Computed values

formula, case, functional, local spin population from Voronoi analysis [electrons]
c-elemental silicon, "defect pair of a substitutional Se impurity and a lattice vacancy, charge +1, spin 1/2, about Cs symmetry, nucleus: Si with 4 Si at 2.35 to 2.36 Å, 3.83 Å from the atom with the most spin, mean of 2 alike", DD-PBE0 on HSE06 geometries, 0.037